Calculated properties

rutile WO2 (P42/mnm), (100) surface, 15.0 Å film | DFT-PBE | work function: 5.9 eV [lab value: WO2 (P21/c): work function 4.95 eV]
rhombohedral LaCoO3, (11-20) slab, 10.8 Å film | DFT-PBEsol | work function: 4.9 eV
PdCrSb2, (10-10) slab, about 7 Å thick | AM05 | work function: 4.5 eV
PtNiAl2 (Pmn21), (100) slab, 6.2 Å film | PBE+rVV10L | work function: 4.8 eV
HfN (P63/mmc), (10-10) slab, 5.4 Å film | DFT-r2SCAN | work function: 4.0 eV [lab value: HfN (Fm-3m): work function 3.7 eV]
Ge3C (R3m), (11-20) slab, 7.2 Å film | DFT-PBE | work function: 4.3 eV
IrPtSi2 (P21/m), (010) slab, 7.2 Å film | DFT-PBE | work function: 4.8 eV
Nb2Mo3 (C2/m), (110) slab, 12.7 Å film | optB88-vdW | work function: 4.3 eV